## hexagonal Co (space group P6_3/mmc), randomly located hydrogen interstitial defects (H_i), 3.1 per 100 lattice sites, begun with parallel moments, atoms at rest, averaged over directions
r2SCAN + Kubo-Greenwood on PBEsol geometries results
remark: not checked against measurements; the extrapolation to zero broadening is over 20% unsure; may be somewhat high, as the method gives the perfect crystal a resistivity too; functionals differ widely on it; this functional tends to overestimate metals' moments
residual resistivity of one spin channel alone (spin parallel to the starting moments): 11 μΩ cm
residual resistivity of one spin channel alone (spin antiparallel to the starting moments): 10 μΩ cm

## Os2Al3 (space group I4/mmm), antisite disorder, long-range order parameter 0.75, where 1 is ordered and 0 random, begun with parallel moments, atoms at rest, averaged over directions
r2SCAN + Kubo-Greenwood on PBEsol geometries results
remark: not checked against measurements; the true value may be far higher, owing to localization; spin-orbit coupling, which is left out, would probably raise it; some moments ended antiparallel, which may not be the lowest order; this functional tends to overestimate metals' moments
residual resistivity of one spin channel alone (spin parallel to the starting moments): 770 μΩ cm
residual resistivity of one spin channel alone (spin antiparallel to the starting moments): 800 μΩ cm